Calculated properties

Compound & Symmetry & Functional & Result \\
\hline
yttrium selenide (Y₃Se₂) & P3̄m1 & r²SCAN+rVV10 & 4d orbital population per Y atom (occupied states) 2.1; Y 4d-band center vs. E_F (occupied states) -2.67 eV; 4p orbital population per Se atom (occupied states) 4.6; Se 4p-band center vs. E_F (occupied states) -5.11 eV \\
Pb5(PO4)3Br & P63/m & HSE06 & calculated bandgap 4.43 eV \\
Cr₂Ti₃Nb(PO₄)₆ & P1 & r²SCAN+U & volume per atom 12.7 Å3/atom \\
ScHf2Ni4Si4 & Immm & r2SCAN & calculated E_g (with SOC) 0.00 eV \\
yttrium nickel germanide (YNiGe₂) & Immm & r2SCAN & ħω_p (intraband, unscreened) 3.97 eV; lowest of the three principal unscreened plasma energies 2.87 eV; ħω of the lowest plasmon 16.53 eV; solar absorptance of an opaque sample 46 %; daylight transmittance of a 10 nm film 24 %; spectral extent of optical hyperbolicity 0.00 eV \\
Ti₃Cu₄Ga₄ intermetallic & Immm & r2SCAN & modulus of elasticity in shear 77.9 GPa; Young's modulus 196 GPa; Poisson ratio (ν) 0.26; density ρ 7.21 g/cm3; bulk modulus 132 GPa; universal anisotropy index (5G_V/G_R + K_V/K_R − 6) 0.06 \\
LaZn₅ intermetallic & P6/mmm & r2SCAN & plasma energy 4.31 eV; rms Fermi velocity ⟨v_F²⟩^(1/2) 6.00 ×10⁵ m/s; ρ·λ 17.2 ×10⁻¹⁶ Ω m²; minimum plasma energy ħω_p 3.96 eV; maximum plasma frequency 4.93 eV; ρλ product along the best axis 13.4 ×10⁻¹⁶ Ω m² \\
Na₂ZnB₆O₁₁ & C2/c & r2SCAN & modulus of the zinc nuclear quadrupole coupling e²Qq/h 52.1 MHz; highest-frequency Zn NQR line 15.5 MHz \\
Pb₂CuO₂BrCl & Cm & r²SCAN+rVV10 & electron mass 20° off the c-axis 1.3 m_e; electron effective mass m_e* along the b direction 1.5 m_e; m_e* at 20° from the (100) plane normal 5.1 m_e \\
Cs2RbOsO4 & C2 & r2SCAN & magnitude of m_s(Os) with SOC 0.32 μ_B; net spin moment μ_S from a spin-orbit calculation 0.97 μB per formula unit \\
Sc₆Cu₇Zn₁₆ intermetallic & Fm3̄m & r2SCAN & formation energy -0.32 eV/atom \\
Ni₄ZnIn intermetallic & C2/m & r2SCAN & elastic stiffness C46 -4.6 GPa \\
huanghoite (BaCe(CO₃)₂F) & - & r²SCAN+U & 5p orbital population per Ba atom (occupied states) 6.0; band center ε_5p − E_VBM of occupied Ba states -12.70 eV; 5d orbital population per Ce atom (occupied states) 1.1; band center ε_5d − E_VBM of occupied Ce states -5.77 eV; 4f orbital population per Ce atom (occupied states) 1.2; band center ε_4f − E_VBM of occupied Ce states -0.26 eV \\
YMg₅Pd₆ intermetallic & P2/m & r2SCAN & spectral extent of optical hyperbolicity 0.00 eV; mean imaginary dielectric constant ε₂ due to interband transitions at wavelengths of 800 to 2500 nm 29 \\
C₃HClS₃ & P2₁/c & HSE06 & calculated bandgap 3.02 eV \\
strontium gallium germanide (Sr₂Ga₅Ge₃) & P4̄m2 & r2SCAN & imaginary dielectric function ε_2 (interband only) at 3 eV 19; imaginary dielectric function ε_2 (interband only) at 5 eV 6.5 \\
SrAu₃Al₃ intermetallic & P2₁/m & r2SCAN & ħω_p (intraband, unscreened) 4.66 eV; lowest of the three principal unscreened plasma energies 2.84 eV; ħω of the lowest plasmon 10.56 eV; LSPR quality factor −ε′/ε″ (λ = 633 nm) 0.66; solar absorptance of an opaque sample 33 %; daylight transmittance of a 10 nm film 35 % \\
TiTaV₄ intermetallic & F4̄3m & r2SCAN & ⟨V_Bader⟩(Ti) 11.2 Å³; ⟨V_Bader⟩(Ta) 20.1 Å³; ⟨V_Bader⟩(V) 14.4 Å³ \\
Ba2Sb2As & Immm & r²SCAN+rVV10 & volume per atom 33.6 Å3/atom \\
MgAgAuGa intermetallic & F4̄3m & r2SCAN & Fermi-level DOS projected onto Ag 4d orbitals (per eV per Ag atom) 0.036; Fermi-level DOS projected onto Au 5d orbitals (per eV per Au atom) 0.057; Fermi-level DOS projected onto Ga 4s orbitals (per eV per Ga atom) 0.099; Fermi-level DOS projected onto Ga 4p orbitals (per eV per Ga atom) 0.39 \\
europium aluminum bromide (EuAl₂Br₈) & P2/c & r²SCAN+rVV10 & CBM effective mass 0.47 m_e \\
elpasolite Cs₂NaCeBr₆ & - & HSE06 & calculated bandgap 4.80 eV \\
příbramite (CuSbSe2) & Pnma & r²SCAN+rVV10 & electric field gradient V_zz at Cu -0.58 ×10²¹ V/m²; η of the EFG at Cu 0.34; modulus of the copper nuclear quadrupole coupling e²Qq/h 3.10 MHz; highest-frequency Cu NQR line 1.58 MHz; electric field gradient V_zz at Sb -20.4 ×10²¹ V/m²; η of the EFG at Sb 0.13 \\
calcium manganite & Cmcm & r²SCAN+U shifted to the HSE06 gap & calculated onset–gap separation (E_onset − E_gap) 0.46 eV; direct absorption edge (α = 10 μm⁻¹) 2.60 eV; optical absorption coefficient for vertical transitions at a wavelength of 589 nm 0.00 per μm; theoretical maximum power conversion efficiency of a 0.5 μm thick solar cell from direct absorption 11.2 % \\